DFT results

According to r²SCAN+SOC, the (11-20) face of Hf₂MgC (R-3m) (4.9 Å thick film) has an average DOS within approximately ±0.2 eV of the Fermi level of 1.048 states/eV per atom.
At the HSE level, the (100) surface of Fe4Pt2Pd2Ni (C2/m) (16.1 Å film) shows an average DOS within approximately ±0.2 eV of the Fermi level of 0.362 states/eV per atom, a spin polarization P close to the Fermi level of -37.91 % and a highest spin magnetic moment among all atomic sites of 3.553 μ_B.
At the r²SCAN+D3(BJ)-ATM level, the (110) surface of YPdGe2 (P21/m) (8.6 Å film) shows an average DOS within approximately ±0.2 eV of the Fermi level of 0.430 states/eV per atom.
At the GGA-PBEsol level, the (110) surface of VNiGa (I4mm) (11.3 Å film) shows an average DOS within approximately ±0.2 eV of the Fermi level of 0.903 states/eV per atom.
According to DFT-LDA, ReB2-type WB2 (P63/mmc) has an average DOS within approximately ±0.2 eV of the Fermi level of 0.125 states/eV per atom.
At the r²SCAN level, a slab cut parallel to the (10-10) plane of In₂MgAs₂ (film thickness ~10 Å, plane indexed on the ordered lattice, Tl replacing the outermost In atoms) shows an average DOS within approximately ±0.2 eV of the Fermi level of 0.555 states/eV per atom.
According to HISS, the (001) surface of Sc2ZnN (Cmcm) (8.8 Å film) has an average DOS within approximately ±0.2 eV of the Fermi level of 0.528 states/eV per atom.
According to r²SCAN, a slab cut parallel to the (100) plane of Zn₅Au₂Co (film thickness ~8 Å, plane indexed on the ordered lattice, Pt replacing the outermost Au atoms) has an average DOS within approximately ±0.2 eV of the Fermi level of 0.414 states/eV per atom.
According to r²SCAN, a (001) film of Ta2W (about 10 Å thick, with V for the outermost Ta) has an average DOS within approximately ±0.2 eV of the Fermi level of 1.144 states/eV per atom, a spin polarization P close to the Fermi level of 37.42 % and a highest spin magnetic moment among all atomic sites of 1.550 μ_B.
According to HSE, the (1 1 0) face of MoW₄Ta₃ (P4/mmm) (6.8 Å thick film) (remark: doubtful) has an average DOS within approximately ±0.2 eV of the Fermi level of 0.707 states/eV per atom.
According to DFT-LDA, the (1 0 0) face of PtWNb₆ (I4/mmm) (11.4 Å thick film) has an average DOS within approximately ±0.2 eV of the Fermi level of 1.012 states/eV per atom.
According to HSE, Rh₃Ir (Pm-3m) has an average DOS within approximately ±0.2 eV of the Fermi level of 0.920 states/eV per atom and a mean magnitude of the group velocity on the Fermi surface of 6.586 10⁵ m/s.
At the r²SCAN+D3(BJ)-ATM level, a sheet of NbVS5 (P21/m) (2 layers) shows an average DOS within approximately ±0.2 eV of the Fermi level of 0.356 states/eV per atom.
At the HSE03 level, the (1 0 0) face of Al₃Ga₂Zn₂ (C2/m) (17.1 Å thick film) shows an average DOS within approximately ±0.2 eV of the Fermi level of 0.338 states/eV per atom.
According to DFT-LDA, a slab cut parallel to the (100) plane of Hf₄Se (thickness ≈ 8 Å, Ti substituted for the outermost Hf) has an average DOS within approximately ±0.2 eV of the Fermi level of 1.252 states/eV per atom, a spin polarization P close to the Fermi level of -13.13 % and a highest spin magnetic moment among all atomic sites of 0.576 μ_B.
At the HSE level, the (0 1 0) face of PdPtTeSe₃ (Pc) (6.0 Å thick film) shows an average DOS within approximately ±0.2 eV of the Fermi level of 0.242 states/eV per atom.
At the HSE03 level, TaAl (I41/amd) shows an average DOS within approximately ±0.2 eV of the Fermi level of 0.469 states/eV per atom and a mean magnitude of the group velocity on the Fermi surface of 5.870 10⁵ m/s.
According to AM05, the (100) surface of PdAuAg4 (C2/m) (4.3 Å film) has an average DOS within approximately ±0.2 eV of the Fermi level of 0.331 states/eV per atom.
At the r²SCAN level, a (100) film of CaCuAl (about 14 Å thick (on the ordered crystal's own axes), with Zn for the outermost Cu) shows an average DOS within approximately ±0.2 eV of the Fermi level of 0.446 states/eV per atom.
According to r²SCAN, the (001) surface of W2Mo9 (C2/m) (10.9 Å film) has an average DOS within approximately ±0.2 eV of the Fermi level of 0.632 states/eV per atom.
According to GGA-PBEsol, the (11-20) face of SnNi₂Sb (P-6m2) (3.9 Å thick film) (remark: doubtful) has an average DOS within approximately ±0.2 eV of the Fermi level of 0.470 states/eV per atom.
At the GAM level, the (1 0 0) face of AgAuZr₆ (I4/mmm) (11.2 Å thick film) shows an average DOS within approximately ±0.2 eV of the Fermi level of 1.390 states/eV per atom.
At the HISS level, the (11-20) surface of Ti2RhN (R-3m) (8.7 Å film) shows an average DOS within approximately ±0.2 eV of the Fermi level of 0.554 states/eV per atom.
At the HSE level, the (11-20) face of Rh₂Ru (P-3m1) (4.0 Å thick film) shows an average DOS within approximately ±0.2 eV of the Fermi level of 0.793 states/eV per atom.
At the HSE level, a (100) film of Ni2Si (about 8 Å thick, with Co for the outermost Ni) shows an average DOS within approximately ±0.2 eV of the Fermi level of 0.166 states/eV per atom, a spin polarization P close to the Fermi level of 38.79 % and a highest spin magnetic moment among all atomic sites of 1.723 μ_B.
At the DFT-LDA level, an ultrathin sheet of CoSeS (P3m1) (number of layers: 3) shows an average DOS within approximately ±0.2 eV of the Fermi level of 0.675 states/eV per atom.
According to HSE, SrCa2Zn2Si2 (R-3m) has an average DOS within approximately ±0.2 eV of the Fermi level of 0.234 states/eV per atom.
At the GGA-PBEsol level, the (001) surface of MnAu2Ag6 (C2/m) (12.1 Å film) shows an average DOS within approximately ±0.2 eV of the Fermi level of 0.373 states/eV per atom, a spin polarization P close to the Fermi level of -15.69 % and a highest spin magnetic moment among all atomic sites of 4.112 μ_B.
At the DFT-LDA level, TiTa2Mo3 (P4/mmm) shows an average DOS within approximately ±0.2 eV of the Fermi level of 1.116 states/eV per atom.
At the BLYP level, the (001) surface of MoSi2 (Pnma) (8.4 Å film) shows an average DOS within approximately ±0.2 eV of the Fermi level of 0.269 states/eV per atom.
According to HSE, BaPdInSn2 (I4mm) has an average DOS within approximately ±0.2 eV of the Fermi level of 0.314 states/eV per atom.
According to GAM, the (10-10) face of Cu₃Ag₂Co (P-3m1) (9.2 Å thick film) has an average DOS within approximately ±0.2 eV of the Fermi level of 0.603 states/eV per atom, a spin polarization P close to the Fermi level of -51.63 % and a highest spin magnetic moment among all atomic sites of 1.858 μ_B.